CeMn3Cr4O12 (Im-3, no. 204) was studied in r2SCAN+U, where its E_form equals -2.5 eV per atom.

CsSmGeS4 (P21, no. 4) was studied in GGA-PBE, where its E_form equals -1.3 eV per atom.

Within r²SCAN, KZnN (I4/mmm, no. 139) is found to have an E_form of -0.1 eV per atom.

LuNiGe (Pnma) was studied in r²SCAN, where its E_form equals -0.8 eV per atom.

NaGeAsO5 (P1, no. 1) was studied in r²SCAN, where its E_form equals -1.7 eV per atom.

Within GGA-PBE, Ti6CuAl (P-6m2, no. 187) is found to have an E_form of -0.1 eV per atom.

HoScO2Cl2 (P21/c) was studied in r2SCAN+rVV10, where its E_form equals -3.4 eV per atom.

Ag2BiTeI3 (Pm, no. 6) was studied in r2SCAN+rVV10, where its E_form equals -0.3 eV per atom.

Within r2SCAN+rVV10, Ra2BaTiS5 (Fmmm, no. 69) is found to have an E_form of -2.2 eV per atom.

CdMnO2 (P3m1, no. 156) was studied in r2SCAN+U, where its E_form equals -1.6 eV per atom.

Ba2V3F12 (R3, no. 146) was studied in r²SCAN, where its E_form equals -3.5 eV per atom.

Within HSEsol, ZnInAlTe4 (I-4, no. 82) is found to have an E_form of -0.5 eV per atom.